First-principles data

Calculations on a pair made of an interstitial hydrogen atom and nitrogen incorporated on the oxygen sublattice in α-quartz GeO₂ (charge +1, C1 symmetry, local vibrational mode: the 3rd highest of 3, an asymmetric Ge-N-Ge stretch, in a phonon gap) with RPBE at r²SCAN's lattice (remark: its lab check passed, but had no case like this) yield a harmonic wavenumber of 659 cm-1.
With rev-vdW-DF2, we obtain for the band of the Hf-F stretch of F bonded to two Hf (3 modes per cell) on amorphous HfO₂ surface with 6.7 fluorine atoms per square nanometer (1.2 nm² surface cell) (remark: such values missed their lab check in r2SCAN+rVV10; one small patch, and a learned potential made the glass; less sure, as it couples to atoms that were held) a harmonic wavenumber (intensity-weighted mean) of 457 cm-1.
Calculations on the band of the rock of CH3 bonded to Ru and Si (mixed with the rock of CH3 bonded to Si; the highest in wavenumber of 3 such; one mode per cell) at the reacting site before the step SiMe3* → SiMe2* + Me* (earlier: SiMe3(NMe2) dissociates at its bond to NMe2) on pristine Ru(0001) slab (1.0 nm² surface cell) with r²SCAN+rVV10 (remark: such values missed their lab check in r2SCAN+rVV10) yield a harmonic wavenumber of 830 cm-1 and a harmonic wavenumber with D in place of H of 675 cm-1.
With r²SCAN, we obtain for a vacancy of S next to interstitial H in 2H-WS2 (space group P63/mmc) (2H polytype, at the measured lattice, charge -1, C3v symmetry, local vibrational mode: the highest of 2) (remark: the ground state's spin is unsure) a harmonic wavenumber of 1188 cm-1 and a harmonic wavenumber (D in place of the defect's H) of 842 cm-1.
With PBEsol at r²SCAN's lattice, we obtain for a pair made of a zinc vacancy defect and sulfur incorporated on the oxygen sublattice in wurtzite ZnO (charge 0, Cs symmetry, local vibrational mode: the 3rd highest of 4 found about its light atoms, in a phonon gap) (remark: its lab check passed, but had no case like this) a harmonic wavenumber of 336 cm-1.
With GGA-PBEsol, we obtain for the band of the Si-N stretch of NH2 bonded to Hf and Si (the lower in wavenumber of 2 such; one mode per cell) at the reacting site after the step N-H* + N-HfCl3* → (N)2HfCl2* + HCl (earlier: HfCl4 binds at N-H and loses Cl as HCl) on β-Si₃N₄(0001) (NH₂: 6.0 nm⁻², NH: 6.0 nm⁻²) (1.5 nm² surface cell) (remark: such values missed their lab check in r2SCAN+rVV10; another conformer than in r2SCAN+rVV10; the product may have lower forms; less sure, as it couples to atoms that were held) a harmonic wavenumber of 739 cm-1.
With r²SCAN+rVV10, we obtain for a gain peak (mostly the C-H stretch of CH3 bonded to N) in the infrared difference spectrum (after less before, reacting groups only, field normal to the surface, 20 cm-1 line width) of the step La-O-H* + Hf(NMe2)4 → La-O-Hf(NMe2)3* + HNMe2 (earlier: LaCp3 binds at O-H and loses Cp as CpH, then H2O replaces the grafted group's Cp with OH, releasing CpH (twice)) on α-cristobalite SiO₂(101) surface with 4.9 single silanol groups per nm² (1.6 nm² surface cell) (remark: such values missed their lab check in r2SCAN+rVV10; other bonds also changed, which the equation doesn't show; the product may have lower forms) a harmonic wavenumber of 2959 cm-1.
Calculations on the band of the umbrella of CH3 bonded to C (mixed with the wag of CH2 bonded to C and N; 2 modes per cell) at the reacting site before the step O-H* + O-SiH2(NEt2)* → (O)2SiH2* + HNEt2 (earlier: SiH2(NEt2)2 binds at O-H and loses NEt2 as HNEt2) on a-InGaZnO₄ (6.9 OH/nm²) (1.2 nm² surface cell) with r²SCAN+rVV10 (remark: such values missed their lab check in r2SCAN+rVV10; one small patch, and a learned potential made the glass) yield a harmonic wavenumber (intensity-weighted mean) of 1391 cm-1.